DFT results

| Formula | Symmetry | System | Theory | Remark | Result |
|---|---|---|---|---|---|
| WMoN$_2$ (tungsten molybdenum nitride) | P$\bar{6}$m2 | - | BLYP | - | electronic DOS in a window of about ±0.2 eV centered on the Fermi energy 0.616 states/eV per atom; average Fermi velocity 5.615 10⁵ m/s |
| CuSn$_3$O$_4$ (copper tin oxide) | Pmm2 | in the CdSn$_3$O$_4$ lattice | PBEsol | - | electronic DOS in a window of about ±0.2 eV centered on the Fermi energy 0.292 states/eV per atom |
| hexagonal close-packed Pt | - | +1.5% equibiaxial strain in (0001) | PBEsol | - | electronic DOS in a window of about ±0.2 eV centered on the Fermi energy 2.097 states/eV per atom; average Fermi velocity 3.362 10⁵ m/s; energy difference ΔE with respect to the unstrained lattice 9.816 meV atom⁻¹; mean in-plane normal stress in the tension-positive convention 5.862 GPa |
| AlNbAs$_2$Cl$_2$ | P2/m | - | PBE+D3(BJ) | - | electronic DOS in a window of about ±0.2 eV centered on the Fermi energy 0.411 states/eV per atom |
| WReS6 | P4/mmm | - | PBEsol | - | electronic DOS in a window of about ±0.2 eV centered on the Fermi energy 0.783 states/eV per atom |
| RuCoNiSi6 | P3m1 | - | PBE | - | electronic DOS in a window of about ±0.2 eV centered on the Fermi energy 0.366 states/eV per atom |
| fcc Ir | Fm$\bar{3}$m | at 12 gigapascals | PBE | - | electronic DOS in a window of about ±0.2 eV centered on the Fermi energy 0.890 states/eV per atom; average Fermi velocity 8.092 10⁵ m/s |
| tetragonal Sr2HfNbO6 | No. 123 | - | WC | - | electronic DOS in a window of about ±0.2 eV centered on the Fermi energy 0.272 states/eV per atom |
| Nb$_4$BPO$_2$ | P$\bar{3}$m1 | - | PBE | - | electronic DOS in a window of about ±0.2 eV centered on the Fermi energy 0.503 states/eV per atom |
| PdPtCo2O4 | C2/m | +3% biaxial strain in the (100) plane | RPBE | - | electronic DOS in a window of about ±0.2 eV centered on the Fermi energy 0.157 states/eV per atom |
| AgCoO$_2$ (silver cobalt oxide) | P4/mmm | - | PBEsol | not the ground state | electronic DOS in a window of about ±0.2 eV centered on the Fermi energy 1.013 states/eV per atom; average Fermi velocity 2.199 10⁵ m/s; near-E$_F$ spin polarization -68.13 %; largest single-site spin moment (m$_{max}$) 2.562 μ_B |
| intermetallic Ni$_2$Al$_5$ | R$\bar{3}$m | - | PBE | - | electronic DOS in a window of about ±0.2 eV centered on the Fermi energy 0.374 states/eV per atom |
| intermetallic AgCo$_2$Ni | Pmm2 | in the RhCo$_2$Ni lattice | PBEsol | - | electronic DOS in a window of about ±0.2 eV centered on the Fermi energy 1.135 states/eV per atom; average Fermi velocity 2.413 10⁵ m/s; near-E$_F$ spin polarization -70.50 %; largest single-site spin moment (m$_{max}$) 1.807 μ_B |
| CaSn$_2$Sb$_2$ (calcium tin antimonide) | I4/mmm | at 4 gigapascals | PBE+D3 | - | electronic DOS in a window of about ±0.2 eV centered on the Fermi energy 0.462 states/eV per atom |
| Zr6CN3 | R3 | -4.5% biaxial strain in the (0001) plane | PBEsol | - | electronic DOS in a window of about ±0.2 eV centered on the Fermi energy 0.631 states/eV per atom |
| intermetallic AgIn | P4/mmm | +1% equibiaxial strain in (110) | r²SCAN | - | electronic DOS in a window of about ±0.2 eV centered on the Fermi energy 0.321 states/eV per atom; average Fermi velocity 12.78 10⁵ m/s; energy difference ΔE with respect to the unstrained lattice 1.373 meV atom⁻¹; mean in-plane normal stress in the tension-positive convention 0.984 GPa |
| GaAlNAs | R3m | (0001) biaxial strain, ε$_∥$ = +1.5%, ε$_⊥$ = 0 | r²SCAN | - | electronic DOS in a window of about ±0.2 eV centered on the Fermi energy 0.113 states/eV per atom; energy difference ΔE with respect to the unstrained lattice 4.912 meV atom⁻¹; mean in-plane normal stress in the tension-positive convention 3.119 GPa |
| ZnSiN$_2$ | P$\bar{6}$m2 | - | SCAN | doubtful | electronic DOS in a window of about ±0.2 eV centered on the Fermi energy 0.085 states/eV per atom |
| intermetallic IrAuRuAl | Pmmm | at 9 gigapascals | LDA | - | electronic DOS in a window of about ±0.2 eV centered on the Fermi energy 0.762 states/eV per atom; average Fermi velocity 4.167 10⁵ m/s |
| intermetallic Ag$_2$CuSn | P2$_1$/m | (001) biaxial strain, ε$_∥$ = +2.4%, ε$_⊥$ = 0 | PBE | doubtful: the k-mesh, or the interpolation on it, may be too coarse | electronic DOS in a window of about ±0.2 eV centered on the Fermi energy 0.276 states/eV per atom |
| Ba$_2$Ag$_2$CSe | P$\bar{6}$m2 | at 1 gigapascals | PBEsol | doubtful | electronic DOS in a window of about ±0.2 eV centered on the Fermi energy 0.093 states/eV per atom |
| intermetallic MnGa$_2$Al | Fm$\bar{3}$m | in the MnPt$_2$Al lattice | PBE | - | electronic DOS in a window of about ±0.2 eV centered on the Fermi energy 0.719 states/eV per atom; average Fermi velocity 4.939 10⁵ m/s; near-E$_F$ spin polarization -42.54 %; largest single-site spin moment (m$_{max}$) 3.313 μ_B |
| SrTiNi2Zn | Amm2 | +1% biaxial strain in the (001) plane | r²SCAN | - | electronic DOS in a window of about ±0.2 eV centered on the Fermi energy 0.798 states/eV per atom; energy difference ΔE with respect to the unstrained lattice 0.700 meV atom⁻¹; mean in-plane normal stress in the tension-positive convention 0.655 GPa |
| Sc$_4$GeAlC$_2$ | P$\bar{6}$m2 | uniaxially strained by +1.5% along [0001] | LDA | - | electronic DOS in a window of about ±0.2 eV centered on the Fermi energy 0.477 states/eV per atom |